DFT results

compound, case, functional, remark, result
"Si0.5Ge0.5(100)-p(2×2) (clean, buckled dimers)", "recoil ejection of Ge from the surface, kick along the outward normal to the Ge atom, which has 3 Ge-Si bonds to the surface and lies 0.05 Å below the highest atom, 1.22 nm² cell at 0 K", r²SCAN, not checked against measurements, vertical dissociation energy for removing a neutral germanium atom at fixed geometry 5.83 eV
"hydroxylated monoclinic HfO2(001), with 7.6 bridging OH per nm², then modified (OH replaced by Cl: 5.7 per nm²)", "recoil ejection of HfCl from the surface, kick along the outward normal to the group HfCl as a whole with ligands that it shared with its neighbours, which has 4 Hf-O, 1 Hf-Cl and 1 Cl-Hf bonds to the surface and whose Hf lies 2.52 Å below the highest atom, 1.06 nm² cell at 0 K", HSE06 on r²SCAN geometries, not checked against measurements, energy to remove a neutral HfCl fragment to infinity without any relaxation 19.09 eV